Calculated properties

| Formula | Space group | System | Theory | Remark | Result |
|---|---|---|---|---|---|
| ZrTiSi2 | Pmn2_1, orthorhombic | - | PBEsol | - | density of states N(E) averaged over approximately E_F ± 0.2 eV 0.304 states/eV per atom |
| TiFeS2 (10-10) | P-3m1, trigonal | 5.8 Å slab | vdW-DF2 | doubtful | density of states N(E) averaged over approximately E_F ± 0.2 eV 0.825 states/eV per atom; spin polarisation near the Fermi level -66.62 %; highest spin moment of any atom 2.642 μB |
| W4Mo3 (101) | I4/mmm, tetragonal | 9.3 Å slab | PBEsol | doubtful | density of states N(E) averaged over approximately E_F ± 0.2 eV 0.794 states/eV per atom |
| VRuO4 | Cmmm | (010) surface, 6.7 Å film | PBE | - | density of states N(E) averaged over approximately E_F ± 0.2 eV 0.751 states/eV per atom |
| γ-TiCu (001) | P4/nmm, tetragonal | 11.7 Å slab | PBEsol | - | density of states N(E) averaged over approximately E_F ± 0.2 eV 1.108 states/eV per atom |
| Hf2ZrC3 (10-10) | P-3m1, trigonal | 5.7 Å slab | optB88-vdW | - | density of states N(E) averaged over approximately E_F ± 0.2 eV 0.686 states/eV per atom |
| TiAu2 | - | slab model of the (001) surface, ~13 Å thick | r2SCAN | - | density of states N(E) averaged over approximately E_F ± 0.2 eV 0.767 states/eV per atom; highest spin moment of any atom 0.713 μB |
| cubic TiC (110) | - | 6.1 Å slab | PBE | - | density of states N(E) averaged over approximately E_F ± 0.2 eV 0.230 states/eV per atom |